DFT results

| Crystal | Case | Functional | Remark | Result |
|---|---|---|---|---|
| bare (0001) face of beta-Si3N4 | surface N atom (bonded to 3 Si, and to Si of the adsorbate; level with the adsorbate-free surface's top heavy atom) beside intact adsorbed SiMe2(NMe2)2, θ = 0.67 nm⁻² | r²SCAN on r²SCAN+rVV10 geometries | the surface is metastable, as it has a lower form; at best metastable, as a reacted form is lower | Q_Bader of N (ground state) -2.32 e; QTAIM charge of N in the presence of the core hole, including the hole's charge -1.77 e |
| AlN(0001) with 75% F coverage relative to the top-layer Al sites | N atom (bonded to H and 2 C, and to Al of the surface; donating 2 H bonds to F) of intact adsorbed HNMe2, θ = 1.00 nm⁻² | r²SCAN on r²SCAN+rVV10 geometries | the slab has an unscreened polarization field; a bond of the surface opens | Q_Bader of N (ground state) -1.36 e; QTAIM charge of N in the presence of the core hole, including the hole's charge -1.29 e; ΔN_Bader of the adsorbate (core-hole state minus ground state, overestimates charge transfer) 0.17 |